Computed values

hybrid DFT (HSE06) gives substitutional vanadium on the In site in InAl3P4 in P-43m, No. 215 (alloy with ordered site occupancies) (remark: this method missed its lab check on levels) a zero phonon line (hole capture at charge -1) of 1.90 eV, a relaxation energy (hole capture at charge -1) of 0.20 eV, a mean phonon energy (hole capture at charge -1) of 42 meV, a lower bound on the Huang Rhys factor (hole capture at charge -1) of 4.7, a classical barrier to nonradiative capture (hole capture at charge -1) of 3.62 eV and an emission peak if radiative (hole capture at charge -1) of 1.70 eV. RPBE//r2SCAN+rVV10 predicts that the etch step H(g) → H (on the site's own Si), with the surface's Si-C parted (the first reaction of H• near the Si-O back bond of (*CH2)2(*O)SiF; CH2 in place of two of the site's O neighbours) on (101)-oriented α-cristobalite SiO2 with 4.9 single surface silanol groups per square nanometer (1.63 nm² surface cell) (remark: r2SCAN+rVV10 missed its lab check on barriers; another bond may react more easily; semilocal DFT tends to lower or remove radicals' barriers) has an activation barrier (from the adsorbed state) of 0.73 eV, a transition-state energy (relative to the separated reactants) of 0.71 eV and a reverse barrier of 0.32 eV. DFT-PBEsol predicts that Cl substituted at Ni sites of the NiAl(110)/wurtzite AlN(000-1) coincidence interface, N-terminated on the AlN side (A = 0.93 nm² per solute, coincidence lattice of 8:11 surface meshes, azimuthal rotation 12.4°, AlN strained by 3.7% and -2.7%) (remark: the same calculation in r2SCAN missed its lab check; an idealized interface, with no sites tried inside the AlN; a lower, rearranged form isn't counted; the conductor would break within itself first) has a Rice-Wang change in the work of separation per solute atom (negative if embrittling) (solute on the NiAl fracture surface) of -1.78 eV. r2SCAN ΔSCF on r2SCAN+rVV10 geometries gives an Al atom (bonded to 4 Co of the surface) of the adsorbed product of the step AlMe* → Al* + Me* (earlier: AlMe3 monomer dissociates at its bond to Me, then the fragment gives Me to the face) on bare Co(0001) (coverage 1.19 per nm²) (remark: not checked against measurements; the product may have lower forms) a core-level Al 2p3/2 binding-energy shift (relative to Al bonded to 3 C in gaseous AlMe3, after adding the adsorbate-free surface's work function) of -2.20 eV, an initial-state part of the Al 2p3/2 shift (relative to Al bonded to 3 C in gaseous AlMe3, after adding the adsorbate-free surface's work function) of 2.03 eV and a final-state (screening) part of the Al 2p3/2 shift (relative to Al bonded to 3 C in gaseous AlMe3, after adding the adsorbate-free surface's work function) of -4.23 eV. DFT (r2SCAN) predicts that a Ga atom (with a share of the trapped electrons; neighbours O at 1.91, 1.97 and 1.97 Å; nearest metal Zn at 2.44 Å; 1.59 Å from the defect) at an O vacancy (charge 0; the missing O was bonded to 1 Ga and 3 Zn; nearest metals Ga at 1.6 Å, Zn at 1.7 Å, Zn at 2.6 Å, Zn at 2.8 Å and Ga at 3.2 Å) in amorphous oxide of Ga and Zn in the atomic ratio 1:5 (remark: not checked against measurements; a learned potential made the glass; with the core hole its sign may differ) has an initial-state Ga 1s binding-energy shift (relative to its element's mean in the defect-free film) of 0.02 eV and an initial-state Ga 1s binding-energy shift (relative to the same atom without the defect) of -0.19 eV. RPBE on r2SCAN geometries gives Ti diffusion by exchange with a vacancy in MoP in P-6m2, No. 187 (Mo-site species + V_Mo pair, chemical-potential range cut off by elemental precipitation or spontaneous vacancies, stability against other compounds not imposed) (remark: the same calculation in r2SCAN missed its lab check; a structure wasn't relaxed in its final electronic state; a saddle isn't fully relaxed; diffusion in real samples may be far faster) an activation energy of diffusion with equilibrium vacancies (Mo-rich) of 5.90 eV and an activation energy of diffusion with equilibrium vacancies (P-rich) of 4.64 eV. LAK ΔSCF on r2SCAN geometries predicts that a Zn atom (neighbours O at 1.93, 1.94 and 1.97 Å; H at 1.67 Å; nearest metal Zn at 2.72 Å; 1.67 Å from the defect) at an O vacancy holding two H (charge 0; as two H on metals; the missing O was bonded to 3 In; nearest metals In at 1.9 Å, In at 2.3 Å, In at 2.4 Å, Zn at 3.2 Å and Zn at 3.3 Å) in amorphous oxide of In and Zn in the atomic ratio 1:1 (remark: not checked against measurements; a learned potential made the glass; includes a lasting rearrangement of the glass) has a core-level Zn 2p binding-energy shift (relative to its element's mean in the defect-free film) of -0.27 eV. DLPNO-CCSD(T)/CBS//B3LYP-D4 plus ωB97M-V/SMD solvation predicts that aqueous H2O2 oxidation of Si–H in Si(SiH3)(OH)2-H with HCl present, a cluster model of Si (stepwise oxidation mechanism, with 3 additional explicit waters, etchant as a preformed complex at 1 M) (remark: this method missed its lab check) has a Gibbs energy barrier at 25 °C (largest rise from the reactants or any minimum reached first) of 104.2 kJ/mol and a log10 of the Eyring rate per bond in s⁻¹ (25 °C, 1 mol/L of preassociated etchant) of -5.5. ωB97X-D3(BJ) predicts that the transition state of the gas-phase protolysis MoH2(EtCp)2 + N2H4 → MoH2(NH2NH)(EtCp) + EtCpH (singlet path; EtCpH: 1-ethylcyclopentadiene) has a magnitude of the imaginary frequency of 1232 cm-1 and a total Hirshfeld charge on the first reactant's atoms of -0.18 e. binary-encounter-Bethe (BEB) theory on G0W0 levels//ωB97X-D3(BJ) gives gaseous SnCl (name: tin monochloride) (remark: not checked against measurements) a total electron-impact ionization cross section at 8 eV of 0.227 Å², a total electron-impact ionization cross section at 10 eV of 0.744 Å², a total electron-impact ionization cross section at 12 eV of 1.39 Å², a total electron-impact ionization cross section at 15 eV of 2.94 Å², a total electron-impact ionization cross section at 20 eV of 5.11 Å² and a total electron-impact ionization cross section at 30 eV of 7.42 Å². HSE06 on r2SCAN geometries gives an O atom (bonded to 3 Ga; 3.90 Å from the defect) at an O vacancy (charge 0; the missing O was bonded to 3 Ga; nearest metals Ga at 1.6 Å, Ga at 1.7 Å, Ga at 2.3 Å, Ga at 3.2 Å and Ga at 3.3 Å) in amorphous oxide of Ga and Zn in the atomic ratio 5:1 (remark: such values missed their lab check; a learned potential made the glass; includes a lasting rearrangement of the glass) a quadrupole coupling C_Q of ¹⁷O of 6.03 MHz. DFT (r2SCAN) gives an O atom (bonded to 3 Ga and 1 Zn; to 2 Ga and 1 Zn without the defect; 3.77 Å from the defect) at interstitial H (charge +1; as a hydroxyl; nearest metals Ga at 2.4 Å, Zn at 2.6 Å, In at 3.0 Å, Ga at 3.1 Å and Zn at 3.3 Å) in a-InGaZnO (In:Ga:Zn = 1:3:2) (remark: such values missed their lab check; a learned potential made the glass) a quadrupole coupling C_Q of ¹⁷O of 2.93 MHz and a field-gradient asymmetry η of 0.75.